{"formula": "gas-phase reaction Lu(NEtMe)3 → Lu(NEtMe)2 + NEtMe", "xc": "PBE0-D3(BJ)", "R(Lu-N_LG) in the reactant, LG = leaving group [angstrom]": 2.117, "total Wiberg-Mayer bond order to the leaving ligand": 0.90, "relaxed force constant of the dissociating bond [N/m]": 231, "Q_Bader(L), L = leaving ligand, reactant geometry [e]": -0.68, "unrelaxed electronic dissociation energy [kJ/mol]": 348}
{"formula": "gas-phase reaction Lu(NMe2)3 → Lu(NMe2)2 + NMe2", "xc": "PBE0-D3(BJ)", "R(Lu-N_LG) in the reactant, LG = leaving group [angstrom]": 2.115, "total Wiberg-Mayer bond order to the leaving ligand": 0.90, "relaxed force constant of the dissociating bond [N/m]": 237, "Q_Bader(L), L = leaving ligand, reactant geometry [e]": -0.69, "unrelaxed electronic dissociation energy [kJ/mol]": 334}